Within DFT (r2SCAN), Sr2LaPtO6 (P21/c) is found to have a mean phonon frequency (Sr) of 120 cm-1, a mean phonon frequency (La) of 141 cm-1, a mean phonon frequency (Pt) of 199 cm-1 and a mean phonon frequency (O) of 366 cm-1. Within DFT (r2SCAN), ilmenite-type ZnSiO3 (R-3) is found to have a mean phonon frequency (Zn) of 184 cm-1, a mean phonon frequency (Si) of 508 cm-1 and a mean phonon frequency (O) of 542 cm-1. Mg2VO4 (I4_1/amd, #141) was studied in r²SCAN+U, where its mean phonon frequency (Mg) equals 340 cm-1, its mean phonon frequency (V) equals 332 cm-1 and its mean phonon frequency (O) equals 449 cm-1. Within r²SCAN+rVV10, CuHg2AlSe4 (I-4, #82) is found to have a mean phonon frequency (Cu) of 121 cm-1, a mean phonon frequency (Hg) of 58 cm-1, a mean phonon frequency (Al) of 304 cm-1 and a mean phonon frequency (Se) of 154 cm-1. Within DFT (r2SCAN), Ca3Al2(SeO3)6 (R-3c, #167) is found to have a mean phonon frequency (Ca) of 197 cm-1, a mean phonon frequency (Al) of 399 cm-1, a mean phonon frequency (Se) of 263 cm-1 and a mean phonon frequency (O) of 453 cm-1. BaFe2(SeO3)4 (P2/c, #13) was studied in r²SCAN+U, where its mean phonon frequency (Ba) equals 84 cm-1, its mean phonon frequency (Fe) equals 242 cm-1, its mean phonon frequency (Se) equals 254 cm-1 and its mean phonon frequency (O) equals 425 cm-1. Within r²SCAN+U, MnRhTeO6 (P-31c, #163) is found to have a mean phonon frequency (Mn) of 185 cm-1, a mean phonon frequency (Rh) of 261 cm-1, a mean phonon frequency (Te) of 227 cm-1 and a mean phonon frequency (O) of 451 cm-1. Within r²SCAN+U, ZnCoCr4O8 (F-43m, #216) is found to have a mean phonon frequency (Zn) of 191 cm-1, a mean phonon frequency (Co) of 216 cm-1, a mean phonon frequency (Cr) of 325 cm-1 and a mean phonon frequency (O) of 494 cm-1.